Computed values

* Ir (iridium) in Fm-3m, step running along the [011] direction on the (100) facet, single-layer height, without reconstruction: r2SCAN+rVV10 on rescaled PBEsol geometries (remark: not checked against measurements; not converged with the slab's thickness or the k-mesh; fitted to a few narrow terraces) step-step repulsion strength A (energy per length A/w² at step spacing w) 323 meV Å